γ′-Cu3Al(100)/tetragonal TiSb2(101) stack by r2SCAN+rVV10 => work of interfacial separation 1.90 J m-2, shortest nearest-neighbour distance across the interface 2.44 Å, contact potential difference Φ(Cu3Al) − Φ(TiSb2) 0.64 eV
monoclinic Ta2O5(110) on X1-La2SiO5(100) by r2SCAN+rVV10 with HSE06 band edges => VBM of Ta2O5 relative to La2SiO5 0.03 eV, CBM of Ta2O5 relative to La2SiO5 -1.52 eV